First-principles data

otherwise hydrogen-terminated Ge(001) 2x1 surface, reaction SiHCl3(g) → SiHCl2* + Cl* (dissociative adsorption; SiHCl2 goes to the Ge atom and Cl to the Ga atom) at the two atoms of one dimer (bare Ge and bare Ga), 2.56 nm² supercell by r2SCAN+rVV10 → length of the new Si-Ge bond in the product 2.37 Å, length of the new Cl-Ga bond in the product 2.18 Å